We ran PBEsol on r2SCAN geometries on a PKA on the Ga sublattice of cubic GaP in F-43m (individual trajectory, 144-atom cell, T = 0 K, struck atom bound to 4 P atoms and given 14.3 eV of kinetic energy, directed about 3° from [111] and 3° from the direction of a bonding partner, P atom 2.4 Å forward along the recoil axis at a lateral offset of 0.1 Å) (remark: not checked against measurements) and found that its stored energy of the relaxed damage is 6.12 eV.
We ran ωB97M-V/SMD//B3LYP-D4 on the transition state in the aqueous cleavage of the Si-C bond of Si(OSiH3)(OH)2-CH3 (a cluster model of a low-k organosilicate) by H3PO4 (3 further explicit waters, etchant at 1 mol/L, direct path with no adduct; at this point: Si-O forms, Si-C breaks and 3 H transfers) and found that its Wiberg bond order between the central Si and the leaving C is 0.43, its intrinsic atomic orbital (IAO) charge on the Si center is 1.82 e, its net atomic charge of the leaving C from IAO population analysis is -0.92 e and its Si-O Wiberg bond order (forming bond) is 0.48.
We ran LAK on r2SCAN geometries on a Zn atom (bonded to 4 O; 3.64 Å from the defect) at an O vacancy holding two H (charge +2; as one H on metal and a hydroxyl; the missing O was bonded to 2 Ga and 1 Zn; nearest metals Ga at 1.7 Å, Ga at 1.9 Å, Zn at 2.3 Å, Zn at 2.7 Å and Ga at 3.4 Å) in non-crystalline Ga-Zn oxide of metal composition Ga:Zn = 1:1 (remark: such values missed their lab check; a learned potential made the glass; the sign means little, as η is near 1) and found that its ⁶⁷Zn quadrupolar coupling constant C_Q is 24.0 MHz.
We ran B3LYP-D4/C-PCM on the first transition state in the aqueous cleavage of the Si-N bond of Si(NHSiH3)(OH)2-NHSiH3 (a cluster model of silicon nitride) by H3PO4 with H3O⁺ (3 further explicit waters, etchant at 1 mol/L, its parts already together, associative path; at this point: Si-O forms) and found that its Si–N(leaving group) distance is 1.701 Å, its imag. freq. (abs. value) is 74 cm-1, its incipient Si–O bond length is 2.373 Å and its angle of the bond being formed to the leaving-group bond is 80 degrees.
When Fe on Hf's site in HfSiO4 in I41/amd (net spin 6 μB at charge 0 and 5 μB at charge -1) is calculated with DFT (r2SCAN) (remark: the spin is unsure; such values missed their lab check), the effective harmonic phonon energy of the q = 0 potential energy curve in the 0/-1 configuration coordinate diagram is 31 meV, the lattice relaxation energy in charge state -1, starting from the relaxed structure of charge state 0 is 0.35 eV, the Huang–Rhys S of the final charge state -1 after a vertical transition at the geometry of charge state 0 is 4.5, the effective harmonic phonon energy of the q = -1 potential energy curve in the 0/-1 configuration coordinate diagram is 38 meV and the emission bandwidth at 0 K for electron capture by a center of charge 0 is 0.42 eV.
When a single O adatom on Pd(100) is calculated with transition-state theory on RPBE with PBEsol's prefactor (remark: the same calculation in r2SCAN+rVV10 missed its lab check on barriers; the slab's magnetism may be an artefact; only a scale, as the barrier is under 3 kT), the per-path rate constant for hopping in the lowest-barrier direction at 250 °C is 1.2e+11 s⁻¹ and the per-path rate constant for hopping in the lowest-barrier direction at 400 °C is 2.3e+11 s⁻¹.
We ran DFT (r2SCAN) on Os migration by the vacancy mechanism in WC in P-6m2 (on W's site, paired with a vacancy of W) and found that its Bader charge of Os in the lowest-energy configuration is 0.66 e, its m_Os, lowest-energy state is 0 Bohr magnetons, its relaxation volume Ω<sub>rel</sub> of the lowest-energy state is -3.9 Å³ and its shortest Os-C distance in the lowest-energy state is 2.18 Å.
When cleavage on the (110) plane of CuBe in Pm-3m (cut between atomic planes 1.89 Å apart, with Cu and Be outermost on both sides) is calculated with r2SCAN+rVV10 on r2SCAN geometries (remark: not checked against measurements), the relaxed work of separation W<sub>sep</sub> in the 1×1 surface cell (both surfaces combined) is 4.38 J/m^2, the unrelaxed cleavage energy (total for both faces) is 4.40 J/m^2 and the maximum traction under rigid separation (estimated at the r2SCAN peak-traction opening) is 29.3 GPa.
We ran RPBE ΔSCF on r2SCAN+rVV10 geometries on a surface Si atom (bonded to 2 Si and 4 Ti, and to B of the adsorbate; level with the adsorbate-free surface's top heavy atom) beside intact adsorbed BH3 on bare, unpassivated (001) surface of the C54 polymorph of TiSi<sub>2</sub> (areal coverage of 0.64 per square nanometer) (remark: its lab check passed, but had no case like this; the thin slab distorts; the surface is metastable, as it has a lower form; a bond of the surface opens) and found that its Si 2p3/2 binding energy (referenced to the Fermi level, calibrated to one measured line) is 99.10 eV and its Si 2p3/2 BE shift from the substrate signal is 0.02 eV.
We ran hybrid DFT (HSE06) on vanadium on the Zr site in baddeleyite (ZrO<sub>2</sub>) (charge -1, spin 1, about C1 symmetry, nucleus: O with 1 V at 2.13 Å and 3 Zr at 2.13 to 2.24 Å, 2.13 Å from the atom with the most spin) and found that its ¹⁷O principal hyperfine coupling constant (smallest in magnitude) is -0.62 MHz, its ¹⁷O principal hyperfine coupling constant (middle by magnitude) is 1.93 MHz, its ¹⁷O A-tensor eigenvalue of largest magnitude is 4.43 MHz and its core correction A<sub>1c</sub> to the ¹⁷O Fermi-contact hyperfine coupling is -0.17 MHz.
We ran r2SCAN+rVV10 on the band of the Si-O stretch of OH bonded to Si (mixed with the bend of OH bonded to Si; motion of the slab's own bonds; 5 modes per cell) at the reacting site before the step O-SiMe3* + SiCl4 → O-SiCl3* + SiMe3Cl (earlier: SiMe3(NMe2) binds at O-H and loses NMe2 as HNMe2) on (101) surface of α-cristobalite SiO<sub>2</sub> with 4.9 Q³ silanols/nm² (1.6 nm² surface cell) (remark: not checked against measurements) and found that its infrared intensity I<sub>⊥</sub> (per cell, field perpendicular to the surface plane) is 430 km/mol.
We ran rev-vdW-DF2 on the band of the bend of OH bonded to Ga and In (the lower in wavenumber of 2 such; one mode per cell) at the reacting site before the step O-ZrCl3* + H2O → O-ZrCl2(OH)* + HCl (earlier: ZrCl4 binds at O-H and loses Cl as HCl) on amorphous InGaZnO4 with 6.9 OH per nm² (1.2 nm² cell) (remark: such values missed their lab check in r2SCAN+rVV10; one small patch, and a learned potential made the glass; other bonds also changed, which the equation doesn't show; less sure, as it couples to atoms that were held) and found that its vibrational frequency in the harmonic approximation is 790 cm-1.
We ran harmonic transition-state theory on RPBE//rev-vdW-DF2 on the reaction AlCpI2* → AlI2* + (Cp)* on Al/Rh-terminated RhAl(110) (remark: an adsorbate's ring lies on the surface, and has nearly left its metal; the barrier may be far too high, as the path may not begin at the reactant's lowest pose; only an estimate, as no saddle converged) and found that its decadic logarithm of the forward rate coefficient in s⁻¹ at 200 °C is 9.6, its decadic logarithm of the forward rate coefficient in s⁻¹ at 300 °C is 10.1 and its decadic logarithm of the forward rate coefficient in s⁻¹ at 400 °C is 10.5.
We ran ωB97M(2) with measured sublimation enthalpies on the reaction MoO2(acac)2(g) + 11/3 O3(g) → Mo(s) + 10 CO(g) + 7 H2O(g) (acac: acetylacetonate) (remark: the same calculation in ωB97M-V missed its lab check) and found that its reaction enthalpy at 298 K is -22.15 eV.
When Mg,Nb co-doped antipolar orthorhombic Pbca ZrO<sub>2</sub> with 3.12% Mg and 6.25% Nb on the cation sites (fully relaxed Zr<sub>29</sub>Nb<sub>2</sub>MgO<sub>64</sub> supercell, one special quasi-random structure) is calculated with r2SCAN+rVV10 (remark: not checked against measurements), the pseudocubic short-axis length is 5.016 Å, the b<sub>pc</sub> (a<sub>pc</sub> ≤ b<sub>pc</sub> ≤ c<sub>pc</sub>) is 5.072 Å and the maximum pseudocubic lattice parameter is 5.246 Å.
When a freestanding (10-11) thin film (t = 0.43 nm) of hexagonal NbSi<sub>2</sub> in P6<sub>2</sub>22 (11 atomic planes thick, silicon outermost on each side, initially 0.67 Å from the silicon plane beneath) is calculated with PBEsol on rescaled r2SCAN geometries (remark: this method missed its lab check on elements' work functions; the relaxation wasn't fully converged), the workfunction ϕ is 4.87 eV.
We ran HSE06 ΔSCF on an O atom (bonded to 4 Hf at 2.10 to 2.38 Å; 2.7 Å from the defect's centre; 4.2 Å into the amorphous HfO2 from the SiO2/HfO2 interface nearest the channel's lower face) at an O vacancy (charge 0; 4.8 Å into the amorphous HfO2 from the SiO2/HfO2 interface nearest the channel's upper face) in a stack of HfO2/SiO2 on Si(110) (remark: atoms' shifts narrowly missed their lab check; one small model of the interface; includes this model's interface dipole; not converged with the cell's size) and found that its ΔBE of O 1s (reference: mean line inside the a-SiO<sub>2</sub> on top of the channel, defect absent) is -1.45 eV.
When F on the O site next to Y on the Al site (F<sub>O</sub>–Y<sub>Al</sub>) in α-Al<sub>2</sub>O<sub>3</sub> (charge 0, spin 1/2, about C1 symmetry, nucleus: O with 4 Al at 1.87 to 2.07 Å, 2.97 Å from the atom with the most spin) is calculated with hybrid DFT (HSE06) (remark: this charge is never the stable one), the ¹⁷O principal hyperfine coupling constant (smallest in magnitude) is -61.4 MHz, the ¹⁷O principal hyperfine coupling constant (middle by magnitude) is -61.5 MHz, the ¹⁷O A-tensor eigenvalue of largest magnitude is -75.2 MHz and the core correction A<sub>1c</sub> to the ¹⁷O Fermi-contact hyperfine coupling is 2.43 MHz.
When AlAs (F-43m) with C on 3.12% of the Al sites (6.8×10²⁰ cm⁻³) (periodic array of neutral dopants, at the undoped r2SCAN lattice, no spin-orbit coupling) is calculated with LAK on r2SCAN geometries (remark: not checked against measurements; one dopant per cell can't show mixed charge states), the free carriers per dopant in the host bands is 0.00.
We ran DD-PBE0 on HSE06 geometries on S on N's site next to Ti on Al's site in wurtzite AlN in P63mc (charge 0, spin 1, about C3v symmetry, nucleus: Al with 4 N at 1.86 to 1.94 Å, 2.72 Å from the atom with the most spin, mean of 3 alike) (remark: the isotropic part lacks core polarization) and found that its ²⁷Al Fermi contact coupling A<sub>iso</sub> is 1.94 MHz and its ²⁷Al dipolar hyperfine coupling b (A<sub>∥</sub> = a<sub>iso</sub> + 2b) is 0.65 MHz.
We ran ωB97M-V/SMD//B3LYP-D4 on aqueous hydrolysis of the silicon–nitrogen bond by H2O in silicon nitride modeled as the Si(NHSiH<sub>3</sub>)(NH<sub>2</sub>)<sub>2</sub>-NHSiH<sub>3</sub> cluster (associative pathway in pure water, 3 extra explicit H2O) (remark: this method missed its lab check) and found that its third-intermediate (adduct) electronic energy relative to the reactants at infinite separation is -18.7 kJ/mol.
When cubic CdS in F-43m (stretched along [111], otherwise unconstrained) is calculated with DFT (r2SCAN) (remark: on a coarse k-mesh that may miss the band edges), the bandgap at the r2SCAN peak stress is 0.74 eV.
When La on the Zr site (La<sub>Zr</sub>) in zircon-type ZrSiO<sub>4</sub> (charge +1, spin 1, about C1 symmetry, nucleus: O with 1 Si at 1.66 Å and 2 Zr at 2.23 to 2.29 Å, 5.67 Å from the atom with the most spin) is calculated with PBEsol on HSE06 geometries (remark: the defect's images may have set the spin's place; the sign means little, as η is near 1), the eQV_zz/h at the ¹⁷O nucleus is -2.05 MHz.
When a C atom (in C6H16NSi; bonded to H, N and 2 C; C-N 1.51 Å, C-C 1.52 to 1.53 Å) of reacted SiH3(NiPr2) (split into C6H16NSi (on Ga and O) and H (on Ga)) on pristine (010) facet of β-phase Ga<sub>2</sub>O<sub>3</sub> (areal coverage of 0.73 per square nanometer) is calculated with HSE06 ΔSCF on r2SCAN+rVV10 geometries (remark: its lab check passed, but had no case like this; the surface is metastable, as it has a lower form; other products may be lower), the BE(C 1s) relative to E<sub>vac</sub> of the surface prior to adsorption (single-line experimental calibration) is 291.41 eV.